[DFT-HSE06] PdMg₃ (space group P6₃cm, #185): density of states within about 0.4 eV of the Fermi level = 0.371 states/eV per atom
[DFT-PBEsol] Pb₂Ru (space group I4/mcm, #140): density of states within about 0.4 eV of the Fermi level = 0.871 states/eV per atom, shear modulus (Hill average) = 46.68 GPa, Young's modulus (Hill average) = 122.3 GPa, elastic constant C11 = 176.3 GPa, elastic constant C12 = 66.91 GPa, elastic constant C13 = 80.11 GPa
[rMGGAC] W₃TaSSe₇ (space group Cm, #8) (remark: doubtful: a reported test of magnetic order or of stability may not show what is said of it): density of states within about 0.4 eV of the Fermi level = 0.242 states/eV per atom
[DFT-PBEsol] Ga₂In (space group Fd3̄m, #227), substitutional tin impurity at the gallium site, 1 of 16 replaced (remark: doubtful): density of states within about 0.4 eV of the Fermi level = 0.444 states/eV per atom
[DFT (LDA)] V2MoB4 (space group Immm), C substituting for B (9-fold site), 1 in 20: density of states within about 0.4 eV of the Fermi level = 0.427 states/eV per atom
[DFT (LDA)] Ga₂Ag₂Ca (space group P4/nmm, #129), neutral interstitial nitrogen atom, simulation box of 30 atoms: density of states within about 0.4 eV of the Fermi level = 0.398 states/eV per atom
[DFT-HSE06] Heusler ZrAu2In (space group Fm-3m), Pt substituting for Au, 1 in 16: density of states within about 0.4 eV of the Fermi level = 0.243 states/eV per atom
[DFT-PBEsol] Al₃Co₂Ti (space group P4/mmm, #123), neutral titanium antisite on the aluminum site (8-fold site), simulation box of 24 atoms: density of states within about 0.4 eV of the Fermi level = 0.622 states/eV per atom
[r²SCAN+rVV10] Pd2Si (space group P31m), Mn substituting for Pd (11-fold site), 1 in 18: density of states within about 0.4 eV of the Fermi level = 0.197 states/eV per atom, spin polarisation near the Fermi level = -20.24 %, net spin moment of the cell = 4.135 μB, largest spin moment on one atom = 4.080 μB
[DFT-PBEsol] Al₃NiHf₂ (space group R3̄m, #166), neutral nickel-site vacancy, simulation box of 24 atoms: density of states within about 0.4 eV of the Fermi level = 0.838 states/eV per atom
[r²SCAN+SOC] W₅V₄ (space group I4/mmm, #139), substitutional titanium impurity at the vanadium site, doped with 8.33% titanium (remark: doubtful): density of states within about 0.4 eV of the Fermi level = 0.844 states/eV per atom
[DFT-PBEsol] Nb₄Sr₃O₁₂ (space group Im3̄, #204), substitutional hafnium impurity at the niobium site, 1 of 8 replaced: density of states within about 0.4 eV of the Fermi level = 0.164 states/eV per atom
[DFT-HSE06] CaC₆ (space group P6₃/mmc, #194), substitutional boron impurity at the carbon site, doped with 8.33% boron: density of states within about 0.4 eV of the Fermi level = 0.177 states/eV per atom
[rMS-RPBEl] LaCaN₄ (space group C2, #5): density of states within about 0.4 eV of the Fermi level = 0.454 states/eV per atom
[PBEsol+D3(BJ)] infinite-layer CuSrO₂: density of states within about 0.4 eV of the Fermi level = 0.210 states/eV per atom
[DFT-PBEsol] Ti7CuAl6 (space group P2/m): density of states within about 0.4 eV of the Fermi level = 0.924 states/eV per atom
[DFT (LDA)] WC-type RuB, substitutional indium impurity at the ruthenium site, 1 of 18 replaced: density of states within about 0.4 eV of the Fermi level = 0.338 states/eV per atom
[DFT-PBEsol] RhSrGe₂Si (space group I4mm, #107): density of states within about 0.4 eV of the Fermi level = 0.369 states/eV per atom
[AM05] AlPdCaSi₂ (space group I4̄m2, #119), substitutional gallium impurity at the silicon site, 1 of 18 replaced: density of states within about 0.4 eV of the Fermi level = 0.215 states/eV per atom
[DFT-HSE06] VS2 (space group P42/mnm): density of states within about 0.4 eV of the Fermi level = 0.570 states/eV per atom
[DFT-HSE06] Ge5Si4C (space group Imm2), neutral Si-on-Ge antisite (site 2 of 5), 50-atom cell (remark: doubtful: the average over energy may be far from the value at the Fermi level itself, and can even change the other way): density of states within about 0.4 eV of the Fermi level = 0.021 states/eV per atom
[GAM] AuNb₃ (space group Pm3̄n, #223), substitutional tungsten impurity at the niobium site, 1 of 24 replaced: density of states within about 0.4 eV of the Fermi level = 1.231 states/eV per atom
[DFT-r2SCAN] PbCd₃S₄ (space group Pm3̄m, #221): density of states within about 0.4 eV of the Fermi level = 0.104 states/eV per atom
[WC] ZrPt4HgAu3 (space group Fmm2): density of states within about 0.4 eV of the Fermi level = 0.377 states/eV per atom